## YRhPt2 in P4/mmm, neutral platinum-on-yttrium antisite defect, simulation box of 32 atoms
HSE06 results
density of states within about 0.4 eV of the Fermi energy: 0.696 states/eV per atom

## Mg14NbGa in P-6m2, neutral oxygen in an interstitial position, simulation box of 32 atoms
r2SCAN results
density of states within about 0.4 eV of the Fermi energy: 0.399 states/eV per atom

## Hf2Ru6C in Fm-3m, neutral ruthenium-site vacancy, simulation box of 36 atoms
r2SCAN+SOC results
density of states within about 0.4 eV of the Fermi energy: 0.889 states/eV per atom

## CV2 in P-3m1, substitutional iridium impurity at the vanadium site, 1 in every 18 substituted
r2SCAN results
density of states within about 0.4 eV of the Fermi energy: 0.527 states/eV per atom

## ordered ScTe0.5Se0.5 in R-3m, neutral tellurium-site vacancy, simulation box of 28 atoms
PBEsol results
density of states within about 0.4 eV of the Fermi energy: 0.623 states/eV per atom

## Sc3InHf2N6 in Pm
HISS results
density of states within about 0.4 eV of the Fermi energy: 0.150 states/eV per atom

## FeCo2PtNi4 in P4mm, neutral nickel-site vacancy (next to 4 Co, 4 Ni and 4 Pt), simulation box of 32 atoms
r2SCAN results
density of states within about 0.4 eV of the Fermi energy: 0.807 states/eV per atom
spin polarization near EF: -63.95 %
net magnetic moment of the simulation cell (spin only): 39.66 μ_B
maximum atom-resolved spin moment: 3.090 μ_B

## A15 Nb3Ge in Pm-3n, Na substituting for Ge, 1 in 8
HSE06 results
density of states within about 0.4 eV of the Fermi energy: 0.785 states/eV per atom

## Mg2Sc2Au3Zn in P-4m2, In substituting for Mg, 1 in 8
PBEsol results
density of states within about 0.4 eV of the Fermi energy: 0.472 states/eV per atom

## Ti2Rh6B in Fm-3m
PBEsol results
density of states within about 0.4 eV of the Fermi energy: 0.532 states/eV per atom

## ZrNi4Ga in F-43m, neutral gallium-on-zirconium antisite defect, simulation box of 24 atoms
OFR2 results
density of states within about 0.4 eV of the Fermi energy: 0.752 states/eV per atom

## Pd3Se4 in R-3m
rev-vdW-DF2 results
density of states within about 0.4 eV of the Fermi energy: 0.400 states/eV per atom

## SrAu4ZnIn in I-4m2
r2SCAN results
density of states within about 0.4 eV of the Fermi energy: 0.311 states/eV per atom

## Nb3Fe7CoAl in P3m1, neutral Co-on-Fe antisite (next to 6 Fe), 36-atom cell
TASK results
remark: not the ground state
density of states within about 0.4 eV of the Fermi energy: 0.703 states/eV per atom
spin polarization near EF: 2.72 %
net magnetic moment of the simulation cell (spin only): 50.34 μ_B
maximum atom-resolved spin moment: 2.722 μ_B

## CsKHf2Te4 in Pm
HSE06 results
density of states within about 0.4 eV of the Fermi energy: 0.400 states/eV per atom
E_mix (ref. KHfTe2 and CsHfTe2, both R3m): 9.998 meV per atom

## ZrNi3Ge2Si2 in Pm
LDA results
density of states within about 0.4 eV of the Fermi energy: 0.412 states/eV per atom

## VZn2Ga in P4/mmm, neutral V-on-Zn antisite, 32-atom cell
r2SCAN results
density of states within about 0.4 eV of the Fermi energy: 0.372 states/eV per atom

## Hf4Zr4CN7 in Cm, neutral zirconium-site vacancy (site 2 of 4), simulation box of 48 atoms
r2SCAN results
density of states within about 0.4 eV of the Fermi energy: 0.250 states/eV per atom

## CaZnIn in Pnma, substitutional cadmium impurity at the indium site, 1 in every 8 substituted
HSE06 results
density of states within about 0.4 eV of the Fermi energy: 0.346 states/eV per atom

## LaHf2Ir2 in I4/mmm
HSE06 results
density of states within about 0.4 eV of the Fermi energy: 0.692 states/eV per atom

## Zr4N3 in P-1
HSE06 results
density of states within about 0.4 eV of the Fermi energy: 0.314 states/eV per atom

## Au2Cu4Sn3Bi3 in P3m1, neutral copper-site vacancy (site 1 of 4), simulation box of 36 atoms
rev-vdW-DF2 results
density of states within about 0.4 eV of the Fermi energy: 0.419 states/eV per atom

## Mg7In in P-6m2
TPSS results
density of states within about 0.4 eV of the Fermi energy: 0.417 states/eV per atom

## PuCo2 in Fd-3m, substitutional palladium impurity at the cobalt site, 1 in every 16 substituted
r2SCAN results
density of states within about 0.4 eV of the Fermi energy: 1.467 states/eV per atom
spin polarization near EF: 23.50 %
net magnetic moment of the simulation cell (spin only): 50.3 μ_B
maximum atom-resolved spin moment: 4.472 μ_B